First-principles data

Crystal & Space group & Case & Functional & Remark & Result \\
\hline
gas-phase reaction Mo(OH)4 → Mo(OH)3 + OH & - & - & a collision-limit estimate on PBE0-D3(BJ) & not checked against measurements & log10 of an upper bound on the high-pressure rate constant in s⁻¹ (200 °C) -20.3; log10 of an upper bound on the high-pressure rate constant in s⁻¹ (300 °C) -13.7; log10 of an upper bound on the high-pressure rate constant in s⁻¹ (400 °C) -9.0 \\
intermediate in the gas-phase ligand metathesis Rh(CH₂CHCH₂)₃ + AlI₃ → Rh(CH₂CHCH₂)₂I + Al(CH₂CHCH₂)I₂ & - & singlet state, after bond formation but before bond cleavage & r²SCAN-D4//ωB97X-D3(BJ) & not checked against measurements & enthalpy at 298 K relative to the separated reactants -82.1 kJ/mol \\
polar orthorhombic ZrO₂ (space group 29) with cation-site Y at 6.25% and compensating O vacancies on 1.56% of the O sublattice & - & (001) epitaxial film, biaxial strain of -3%, alloy modelled by one Zr₃₀Y₂O₆₃ SQS, spatially uniform switching by oxygen transit through the metal planes, via Pbcm & r2SCAN & the same calculation in r2SCAN+rVV10 missed its lab check; real films switch at far lower fields & intrinsic coercive field from the path's steepest slope (forward) 16.2 MV/cm; intrinsic coercive field from the path's steepest slope (backward) 15.1 MV/cm \\
amorphous SiO₂ surface with 4.1 OH groups per square nanometer & - & reaction O-H* + SiMe(OMe)3 → O-SiMe(OMe)2* + MeOH (first ligand exchange), 1.45 nm² supercell & transition-state theory on rev-vdW-DF2//r²SCAN+rVV10 & r2SCAN+rVV10 missed its lab check on barriers; one patch of a glass that a learned potential made & log10 of the rate constant of crossing the barrier in s⁻¹ (from the adsorbed state, 100 °C) -3.3; log10 of the rate constant of crossing the barrier in s⁻¹ (from the adsorbed state, 200 °C) -0.1; log10 of the rate constant of crossing the barrier in s⁻¹ (from the adsorbed state, 300 °C) 2.0; log10 of the rate constant of crossing the barrier in s⁻¹ (from the adsorbed state, 400 °C) 3.5 \\
substitutional S on one Si site 4.6 Å below the Si-terminated NiSi₂(111) surface & - & - & RPBE on rescaled rev-vdW-DF2 geometries & the same calculation in rev-vdW-DF2 missed its lab check on pure metals & substitution energy (S taken from gaseous H2S minus H2, Si returned to solid Si) 1.64 eV \\
Mo (110), bare & - & reaction MoO2(acac)2 → MoO(acac)2* + O* (MoO2(acac)2 = bis(acetylacetonato)dioxomolybdenum) at a full inhibitor layer of acetic acid (bound by AcOH → C2H3O* + O* + ½ H2; 3.9 per nm²), 1.54 nm² supercell & optB88-vdW//r²SCAN+rVV10 & not checked against measurements; other bonds change too & reaction energy (from the separated reactants to the adsorbed products) -3.10 eV \\
OH-terminated amorphous Ta₂O₅ (4.7 OH nm⁻²) & - & reaction Mo(cht)(CO)3 → Mo(cht)(CO)2* + CO (Mo(cht)(CO)3 = tricarbonyl(cycloheptatriene)molybdenum), A = 1.27 nm², P = 10 Pa & transition-state theory on HSE06-D3(BJ)//r²SCAN+rVV10 & not checked against measurements; one patch of a glass that a learned potential made; other bonds change too; the slab has a lower form & Arrhenius activation energy of desorption of the gaseous product (250 °C) 0.40 eV; log10 of the rate constant of desorption of the gaseous product in s⁻¹ (250 °C) 11.5 \\
otherwise H-covered Ge(001)-2×1 & - & reaction B(CH3)3(g) → B(CH3)2* + CH3* (dissociative adsorption) at the two atoms of one dimer (bare Ge and bare Ge), 2.56 nm² cell & RPBE//r²SCAN+rVV10 & r2SCAN+rVV10 missed its lab check on barriers & activation barrier (from the adsorbed state) 0.62 eV; transition-state energy (relative to the separated reactants) 0.97 eV; reverse barrier 1.40 eV; overall barrier (largest rise from any state to a later one) 0.97 eV \\
As in place of one Sc atom 4.8 Å below the Sc-terminated ScSi(010) surface & - & axes c < a < b & rev-vdW-DF2 & - & height of As above the clean surface's top atoms -4.07 Å; displacement of As from the lattice site 0.75 Å; distance from As to the nearest Si 2.35 Å; Bader charge of As -0.74 e; largest displacement of a host atom 0.35 Å \\
amorphous InGaZnO4 of low density (4.75 g/cm³) & - & 96 O atoms, defect-free, quenched sample 1 & r2SCAN & not checked against measurements; a learned potential made the glass & mean initial-state O 1s binding-energy shift (of the 11 bonded to 1 In and 2 Ga, relative to the mean of all) 0.25 eV; mean initial-state O 1s binding-energy shift (of the 18 bonded to 1 In, 1 Ga and 1 Zn, relative to the mean of all) -0.15 eV; mean initial-state O 1s binding-energy shift (of the 6 bonded to 1 In, 1 Ga and 2 Zn, relative to the mean of all) 0.13 eV; mean initial-state O 1s binding-energy shift (of the 5 bonded to 1 In and 2 Zn, relative to the mean of all) -0.35 eV \\
amorphous ternary oxide containing gallium and zinc in a mole ratio of 1 to 2 & - & O atom (bonded to 2 Ga and 2 Zn at 1.85 to 2.17 Å), undefected host, quenched structure no. 2 & r2SCAN & such values missed their lab check; a learned potential made the glass & quadrupole coupling C_Q of ¹⁷O -2.75 MHz; field-gradient asymmetry η 0.69 \\
amorphous In-Ga-Zn oxide (In:Ga:Zn = 1:3:2) & - & O atom (neighbours Ga at 1.82 Å (which has 4 O), Zn at 1.89 Å (4 O), Zn at 1.90 Å (4 O); 2.8 Å from the defect) at an O vacancy (charge +1; the missing O was bonded to 2 Ga and 2 Zn; nearest metals Zn at 1.6 Å, Ga at 1.8 Å, Ga at 2.3 Å, Zn at 2.4 Å and Ga at 3.4 Å) & HSE06 on r²SCAN geometries & a learned potential made the glass; this form is never the stable one in HSE06 & net s spin on the atom (in its PAW sphere) 0.005 electrons; net p spin on the atom (in its PAW sphere) 0.054 electrons \\
monoclinic HfO2 & P21/c & Sn on Hf's site next to a vacancy of O, on the O site with 3 Hf neighbours at a mean 2.08 Å, net spin 0 μB at charge +2 and 1 μB at charge +1, in a metastable form at charge +1 & HISS & one charge is never the lowest (negative U); the host also self-traps holes; such barriers missed their lab check, and real ones can be far lower & classical capture barrier from the configuration-coordinate curves (hole capture at charge +1) 1.14 eV; Marcus capture barrier (hole capture at charge +1) 0.84 eV \\
gas-phase dissociation SiH2(OEt) → SiH2 + OEt & - & - & B2GP-PLYP-D3(BJ)//ωB97X-D3(BJ) & not checked against measurements; a structure keeps a stray imaginary mode & bond dissociation energy at 0 K 3.81 eV \\
oxygen vacancy in an O-excess (5.6 nm⁻²) stack of monoclinic HfO₂(010) between Mo(110) electrodes & - & 9.5 angstrom from the electrode's outer atomic plane at interface no. 2, inside monoclinic HfO₂, bonding partners 4 Hf, 9.4×10¹³ per square centimetre & HSE06 & one site in one model & charge state at the electrode's Fermi level 0.00 e; number of Bader electrons that the electrode gains from the defect 0.00; shortest distance across the vacancy, Hf-Hf 3.40 Å \\
amorphous Si₄₀C₄₄H₆₀ (SiC:H, [H] = 42 at.%) & - & one N2 molecule, at the TS, bottleneck of one cell, d(center–nearest atom) = 1.63 Å in the unperturbed host, guest–host d_min = 2.06 Å for N···H & r²SCAN+rVV10 & the glass is a bond-switching model; the top is approximate, as no saddle converged & Bader charge of the molecule -0.07 e; bond length in the molecule 1.112 Å; largest displacement of an atom of the glass 0.88 Å; strain energy of the glass 0.45 eV \\